Simulation summary

formula; symmetry; system; functional; result; expt.
B2 AuZn; Pm-3m; +0.5% uniaxial strain along [111]; DFT-PBE; "resistivity–mean free path product in the basal plane 8.498 10⁻¹⁶ Ω m²; ρ × λ parallel to the c axis 8.150 10⁻¹⁶ Ω m²; strain energy per atom 0.239 meV/atom; uniaxial stress (+ tensile, − compressive) 0.888 GPa"; -
delafossite CuLaO2; R-3m; -; DFT-PBEsol; "ρ 5.501 g/cm^3; mean distance to the closest neighbouring atom 1.952 angstrom; lattice parameter along the a axis 3.819 angstrom; mean La-site bond distance (CN = 6) 2.424 angstrom"; a = 3.833, c = 17.092 Å (delafossite)